Calculated properties

La3Y3In3Mg2Al (Imm2); r2SCAN; lowest Γ-point phonon frequency excluding acoustic modes (imaginary reported as negative) 35.27 1/cm
CuCeOTe (P4/nmm); PBEsol; magnetic moment per atom 0.25 Bohr magnetons per atom
Al4AgCuCo4 (Pm); HSE06 (remark: doubtful: the cell isn't fully relaxed); calculated band gap E_g 0.00 eV
LaY2Si6 (P6/mmm); PET-OMat-S (machine-learned potential); c44 50.86 GPa; Poisson's ratio from the Hill-averaged bulk and shear moduli 0.358